Calculated properties

| Formula | Space group | Method | Formation energy from the elements [eV atom⁻¹] |
|---|---|---|---|
| AgLu3O6 | P2/m | PBEsol | -2.68 |
| Ag3Co2 | R-3m | PET-OMat-S (machine-learned potential) | 0.37 |
| GaInN4Y2 | R3m | PBEsol | -0.80 |
| AuNb | P4/nmm | PBEsol | -0.14 |